First-principles data

optB88-vdW run on GaS, two-dimensional crystal (remark: doubtful: it includes the strain energy of another functional's geometry) finished: heat of formation = -0.75 eV per atom
SevenNet-l3i5 (machine-learned potential) run on ordered ScTa0.5Nb0.5RuFe (#99), (1+1) SL finished: G_Hill = 41.36 GPa, Hill Young's modulus E_H = 113.1 GPa, elastic stiffness constant C11 = 225.9 GPa, elastic stiffness constant C12 = 157.6 GPa, elastic stiffness constant C13 = 111.9 GPa, elastic stiffness constant C33 = 141.6 GPa